According to r²SCAN, the Ti-Co-Ir compound Ti3CoIr2 (P4/mmm, #123) has an interband contribution to ε_2 at 0.5 eV of 38, an interband contribution to ε_2 at 0.75 eV of 40, an interband contribution to ε_2 at 1 eV of 32, an interband contribution to ε_2 at 1.25 eV of 24, an interband contribution to ε_2 at 1.5 eV of 20 and an interband contribution to ε_2 at 2 eV of 27. At the r²SCAN level, the Mg-Zr-In compound Mg2ZrIn5 (I4/mmm, #139) shows an interband contribution to ε_2 at 3 eV of 13 and an interband contribution to ε_2 at 5 eV of 3.4.